Computed values

HSE06 predicts that CaLiGa3 (space group I-4m2, tetragonal) (uniaxial ε_[100] = -4.5%, ε_⊥ = 0) has a calculated band gap of 0.00 eV.

r2SCAN predicts that Nb2CrMo (space group P4/mmm, tetragonal) has a mean atomic volume of 15.8 Å3/atom.

LDA gives MnFeNi2 (space group Pmmm, orthorhombic) (remark: not the ground state) a DOS within ~0.2 eV of E_F of 1.352 states/eV per atom, a mean magnitude of the group velocity on the Fermi surface of 2.117 10⁵ m/s, a spin polarisation in the vicinity of the Fermi level of 33.47 % and a max. atomic spin moment m_s of 2.283 μB.

EAM (force field) gives Pt2Ag (space group I4/mmm, tetragonal) an elastic tensor component C44 of 57.75 GPa, a ν (Hill average) of 0.371, a polycrystalline longitudinal elastic wave velocity v_l of 3.727 km s⁻¹, a transverse wave speed c_T in a polycrystalline solid of 1.686 km s⁻¹ and an elastic-constant Debye temperature T_D of 227.8 K.

r2SCAN gives CdBr3 (space group C2, monoclinic) (remark: doubtful: it relaxed to a cell whose proportions differ from the given one's by over 8%) a Hill-averaged shear modulus G_H of 2.99 GPa, a VRH-averaged elastic modulus E of 7.68 GPa, a ν (Hill average) of 0.285, a polycrystalline longitudinal elastic wave velocity v_l of 1.546 km s⁻¹ and a transverse wave speed c_T in a polycrystalline solid of 0.848 km s⁻¹.

r2SCAN gives MoTi2SnS8 (space group P3m1) a calculated band gap of 0.00 eV.

r2SCAN predicts that Mg2Ge3ZnO6 (space group Pm, monoclinic) has an electron effective mass m* of 0.54 m_e.

HSE06 predicts that MnPt2Se6 (space group C2/m) (spins alternating (010) planes) has a net magnetization of 0.00 Bohr magnetons per atom.